## α-cristobalite SiO2(101) with 4.9 single silanols per nm², band of the C-H stretch of CH bonded to two C and Ru (4 modes per cell) at the reacting site before the step O-Ru(EtCp)* + N2H4 → O-Ru(NHNH2)* + EtCpH (earlier: Ru(EtCp)(dmpd) binds at O-H and loses dmpd as Hdmpd; dmpd = 2,4-dimethylpentadienyl), 1.6 nm² cell
DFT (PBEsol) results
remark: not checked against measurements; another conformer than in r2SCAN+rVV10
IR intensity per cell with the field normal to the surface: 1.7 km/mol

## Si(111), with one CH3 on each top Si atom, band of the umbrella of CH3 bonded to Si (9 modes per cell), 1.2 nm² cell
r²SCAN+rVV10 results
remark: not checked against measurements
IR intensity per cell with the field normal to the surface: 48 km/mol

## amorphous InGaZnO$_4$ surface carrying 6.9 × 10¹⁴ OH/cm², band of the bend of OH bonded to two Zn (the lower in wavenumber of 2 such; one mode per cell) at the reacting site after the step O-H* + HfCl4 → O-HfCl3* + HCl, 1.2 nm² cell
rev-vdW-DF2 results
remark: not checked against measurements; one small patch, and a learned potential made the glass; the product may have lower forms
IR intensity per cell with the field normal to the surface: 0.0 km/mol

## bare (0001)-oriented Ru, band of the C-C stretch of CH bonded to two C and Co (mixed with the bend of CH bonded to two C and Co; the higher in wavenumber of 2 such; 2 modes per cell) at the reacting site after the step CoCp(CO)2 → Co(C5H5)(CO)* + CO*, 1.0 nm² cell
rev-vdW-DF2 results
remark: not checked against measurements; the product may have lower forms
IR intensity per cell with the field normal to the surface: 0.0 km/mol

## hydroxylated monoclinic HfO$_2$($\bar{1}$11) with terminal and bridging OH densities of 2.3 and 2.3 nm⁻² respectively, band of the antisymmetric deformation of CH3 bonded to Al (2 modes per cell) at the reacting site after the step O-H* + AlMe3 → O-AlMe2* + CH4, 1.3 nm² cell
DFT (PBEsol) results
remark: not checked against measurements; the product may have lower forms
IR intensity per cell with the field normal to the surface: 0.5 km/mol

## β-Si3N4(0001) with 6.0 NH2 and 6.0 NH per nm², band of the rock of NH2 bonded to Si (the lower in wavenumber of 2 such; one mode per cell) at the reacting site after the step N-MoF5* + NH3 → N-MoF4(NH2)* + HF (earlier: MoF6 binds at N-H and loses F as HF; one surface proton had also moved), 1.5 nm² cell
rev-vdW-DF2 results
remark: not checked against measurements; the product may have lower forms
IR intensity per cell with the field normal to the surface: 1.2 km/mol